Within OFR2, tetragonal Sn2Sc2Mg (P4/mbm, No. 127) is found to have a computed bandgap energy of 0.00 eV.